Computed values

We ran r2SCAN on a W–vacancy defect pair (W_Hf–Vac_Hf) in monoclinic hafnia in P21/c, No. 14 (M_tot = 1 μ_B at q = +1, M_tot = 0 μ_B at q = 0, metastable state at q = 0) (remark: one charge is never the lowest (negative U); the host also self-traps holes; such energies were too low in their lab check) and found that its vertical photoionization energy (hole release from charge +1) is 2.47 eV. When the Si_Hf defect near the orthorhombic Hf0.5Zr0.5O2(100)/amorphous SiO2 interface (d = 0.1 Å from interface 1 into a-SiO2, local coordination 6 × O) is calculated with HSE06 (remark: one site in one model), the net spin moment (charge state -1) is 1 μB, the length of the Si atom's shortest bond, to O (charge state -1) is 1.588 Å, the intrinsic atomic orbital (IAO) charge of the Si atom (charge state -1) is 1.78 e and the largest Hirshfeld spin of one atom, on Zr (charge state -1) is 0.47 μB. We ran r2SCAN on a learned potential's geometries on an additional N atom in a-Al60Ti40 (ensemble average over cells) (remark: a learned potential made the glass; too high, as those sites weren't relaxed in DFT) and found that its median energy of its other sites above the most stable is 1.60 eV. We ran HSE06 ΔSCF on r2SCAN+rVV10 geometries on an N atom (in C6H18N3Sn; bonded to 2 C and Sn) of the adsorbed product of the step Sn(NMe2)4 → Sn(NMe2)3* + NMe2* on clean wurtzite ZnO(10-10) (surface concentration Γ = 0.75 nm⁻²) (remark: its lab check passed, but had no case like this; the product may have lower forms) and found that its core-level N 1s binding energy (from the vacuum level of the adsorbate-free surface, calibrated to one measured line) is 403.50 eV. We ran r2SCAN on a freestanding 0.7 nm (110) film of niobium metal in Im-3m, No. 229 (3 atomic planes, ordered array of 6.4 N adatoms per nm² on the upper surface) (remark: not checked against measurements) and found that its adsorption energy per N atom (against ½ N2, negative if bound, without zero-point energy) is -2.07 eV. When wurtzite AlN carrying Ca on the cation sublattice at 2.08% site occupancy and O on the anion sublattice at 2.08% site occupancy (no applied stress, one quasirandom Al47CaN47O supercell, single-domain homogeneous reversal by way of the h-BN-type structure) is calculated with r2SCAN (remark: not checked against measurements), the switching barrier is 227.6 meV per formula unit, the energy of the reversed state relative to the start, with the dopants left in place is 0.0 meV per formula unit and the spontaneous polarization (half the charge switched along c) is 131.8 μC/cm². We ran rev-vdW-DF2 on an ordered monolayer of the amine C12H27N (R-NH2 → RNH2*, R = dodecyl) on bare CoSi2(111), ending in a Si-Co-Si trilayer (remark: not checked against measurements; a small difference, which magnifies errors; at one density or more, not every molecule is bonded to the surface) and found that its reaction energy per added molecule (on going from 3.28 to 4.10 per nm², negative if favourable) is -1.3 eV and its reaction energy per added molecule (on going from 4.10 to 5.47 per nm², negative if favourable) is 1.0 eV. We ran LAK on r2SCAN geometries on an H atom (neighbours Zn at 1.62 Å (which has 3 O), In at 2.04 Å (4 O); nearest O at 2.53 and 2.62 Å) at an O vacancy holding two H (charge 0; as two H on metals; the missing O was bonded to 1 In and 3 Zn; nearest metals Zn at 1.8 Å, In at 1.8 Å, Zn at 2.2 Å, Zn at 2.7 Å and In at 3.2 Å) in amorphous In-Zn oxide (In:Zn = 1:2) (remark: such values missed their lab check, which had only other elements; a learned potential made the glass) and found that its quadrupole coupling C_Q of ²H is 0.050 MHz and its field-gradient asymmetry η is 0.65. When adsorbed SiH3CH3 splitting into adsorbed CH3 and adsorbed SiH3 on the Si-terminated (110) facet of Mo3Si, precovered with 3.7 N(CH3)2 nm⁻² (periodic surface cell of 1.35 square nanometres) is calculated with RPBE//rev-vdW-DF2 (remark: not checked against measurements; the layer rearranges into a higher form than its reference, and a lower one may exist; the search may have missed a lower arrangement of the layer), the reaction energy (each species adsorbed separately) is 1.42 eV. When diffusion of interstitial Sb in iridium monosilicide in Pnma, No. 62 (b is the shortest and c the longest lattice vector) is calculated with r2SCAN (remark: not checked against measurements), the migration barrier (along [010]) is 2.86 eV, the migration barrier (in all three dimensions) is 3.15 eV and the solution energy at the highest saddle (against bulk Sb) is 5.76 eV. When rock salt AlN with Mg on 25% of the cation sites and Hf on 25% of the cation sites (stress-free, one quasi-random Al24Mg12Hf12N48 cell) is calculated with r2SCAN+rVV10 (remark: this method missed its lab check), the energy relative to the wurtzite phase is -106.2 meV per formula unit. We ran HSE06-D3(BJ)//r2SCAN+rVV10 on the etch step (*Si)2SnCl2 + Cl2(g) → (*Si)SnCl3 + *SiCl (Cl2 breaking the Sn-Si back bond; once the site has reacted with 1 Cl2; Sn in place of the reacting Si atom) on Si(100)-(2×1), with one Cl on each dimer atom (1.18 nm² cell) (remark: includes the strain of a crowded layer; its k-points omit Γ, so the gap may be too wide) and found that its calculated gap of the thin slab with its surface states (before the step) is 1.77 eV, its highest occupied level of the slab (before the step, relative to vacuum) is -6.50 eV and its lowest unoccupied level of the slab (before the step, relative to vacuum) is -4.73 eV. When the densely packed B-step with triangular microfacets on the Ti termination of the (111) surface of titanium mononitride in Fm-3m, No. 225 ((221) vicinal, unreconstructed one-layer step, 8.6 Å wide terraces, PBEsol lowest-energy edge termination at midpoint chemical potentials, least-coordinated Ti having 3 neighbours, Δn(N) = +0.67 per period vs. bulk and terraces) is calculated with r2SCAN+rVV10 on rescaled PBEsol geometries (remark: this method missed its lab check; run without spin, though a magnetic state lies lower; the unreconstructed terrace may be unstable against steps), the step formation energy per period (chemical potentials midway between the pure elements' limits) is -636 meV, the step formation energy per length (chemical potentials midway between the pure elements' limits) is -212.6 meV/Å, the step formation energy per period (Ti-rich, at pure Ti's chemical potential) is 727 meV and the step formation energy per period (N-rich, at pure N's chemical potential) is -2000 meV. When interstitial P in the subsurface of Si-terminated PtSi(011) (axis convention b < a < c, θ(P) = 1.3 nm⁻², preferred site 0–2.37 Å deep) is calculated with rev-vdW-DF2 (remark: this method missed its lab check on pure metals; metastable, as a structure with a displaced host atom lies over 1 eV lower), the absorption energy (P taken from gaseous PH3 minus 3/2 H2, negative if exothermic) is 2.22 eV and the energy relative to P on the surface is 2.50 eV. When a surface Al atom (bonded to 7 Al, and to C of the adsorbate; 0.4 Å above the adsorbate-free surface's top heavy atom; one of 2 alike) beside intact adsorbed C2H4 on pristine aluminum (111) substrate (surface concentration Γ = 0.91 nm⁻²) is calculated with PBEsol ΔSCF on r2SCAN+rVV10 geometries (remark: its lab check passed, but had no case like this), the core-level Al 2p3/2 binding energy (from the Fermi level, calibrated to one measured line) is 72.53 eV and the core-level Al 2p3/2 binding-energy shift (relative to the substrate's own line) is -0.11 eV. We ran ωB97X-D3(BJ) on a reaction intermediate along the gas-phase insertion pathway from HfF4 and SiHCl to Hf(SiHClF)F3 (spin singlet, original and newly formed bonds coexisting) and found that its entropy at 298 K and 1 bar relative to the separated reactants is -156.7 J/(mol K), its Hf-H distance (additional bond between the two reactants) is 2.17 Å, its Hf-H Mayer bond order (additional bond between the two reactants) is 0.23, its Hf-Cl distance (additional bond between the two reactants) is 2.62 Å, its Hf-Cl Mayer bond order (additional bond between the two reactants) is 0.44 and its total Hirshfeld charge on the first reactant's atoms is -0.12 e. When the reaction Hf(N(CH3)2)3(NH3)* → Hf(N(CH3)2)2(NH3)* + N(CH3)2* on Hf/N-terminated HfN(100) is calculated with RPBE//rev-vdW-DF2, the activation barrier from the adsorbed reactant is 0.51 eV. When rock-salt MgO with 1 B in place of Mg and 1 N in place of O in a 16 f.u. cell (lowest-energy configuration found, relaxed at zero stress, space group Cm, pseudocubic axes a ≤ b ≤ c, single domain, clamped, 0 K) is calculated with LDA (remark: not checked against measurements; r2SCAN+rVV10 misses the rise in permittivity seen in real (Be,Mg)O films), the permittivity between fields of ±1 MV/cm (along c) is 9.92, the polarization induced by 1 MV/cm (along c, in the stiffer sense) is 0.79 μC/cm², the energy density stored at 1 MV/cm (along c, in the stiffer sense) is 0.39 J/cm³, the polarization induced by 1 MV/cm (along c, in the softer sense) is 0.79 μC/cm² and the energy density stored at 1 MV/cm (along c, in the softer sense) is 0.40 J/cm³. When the etch step (*C)CH3 → *CH + CH2(g) (CH2 leaving; once the site has reacted with 2 H2) on diamond(100)(2×1) with a single H on every dimer atom (lateral cell size: 1.01 nm²) is calculated with RPBE//r2SCAN+rVV10 (remark: r2SCAN+rVV10 missed its lab check on desorption; may include the relief of strain in an etched pit), the reaction energy (to the separated products) is 1.80 eV. When the reaction CCHCHCHC* → CHCHC* + CHC* on Al/Cu-terminated θ-CuAl2(101) is calculated with harmonic transition-state theory on RPBE//rev-vdW-DF2 (remark: the barrier may be too low, as DFT didn't follow the whole path), the log10 of the forward rate constant in s⁻¹ (200 °C) is 1.5, the log10 of the forward rate constant in s⁻¹ (300 °C) is 3.7, the log10 of the forward rate constant in s⁻¹ (400 °C) is 5.2 and the log10 of the backward rate constant in s⁻¹ (300 °C, per site at unit coverages) is 7.3. When the band of the antisymmetric deformation of CH3 bonded to Si (4 modes per cell) at the reacting site after the step O-H* + SiMe3(OEt) → O-SiMe2(OEt)* + CH4 on amorphous SiO2 with 4.1 OH per nm² (1.5 nm² cell) is calculated with rev-vdW-DF2 (remark: such values missed their lab check in r2SCAN+rVV10; one small patch, and a learned potential made the glass; the product may have lower forms), the harmonic wavenumber (intensity-weighted mean) is 1405 cm-1. We ran ωB97M-V/SMD//B3LYP-D4 on the second transition state in the aqueous cleavage of the Si-F bond of Si(OH)3-F by acid hydrolysis with H3O⁺ (no further explicit waters, etchant at 1 mol/L, associative path; at this point: Si-F breaks and H transfer) and found that its Si-F Wiberg bond order (bond to the leaving group) is 0.26, its intrinsic atomic orbital charge on the central Si is 1.99 e and its intrinsic atomic orbital charge on the leaving F is -0.55 e. When an O atom (bonded to 4 Cu of the surface) of reacted N2O (split into N2 (on Cu) and O (on Cu)) on bare Cu(100) (coverage 0.99 per nm²) is calculated with PBEsol ΔSCF on r2SCAN+rVV10 geometries (remark: not checked against measurements; other products may be lower), the core-level O 1s binding-energy shift (relative to O bonded to N in gaseous N2O, after adding the adsorbate-free surface's work function) is -7.54 eV. We ran r2SCAN with semicore states on an O atom (bonded to 1 Ga and 3 Zn at 1.84 to 2.13 Å) in amorphous Ga-Zn oxide (Ga:Zn = 1:2) (defect-free, quenched sample 6) (remark: such values missed their lab check; a learned potential made the glass; the sign means little, as η is near 1) and found that its quadrupole coupling C_Q of ¹⁷O is 2.18 MHz.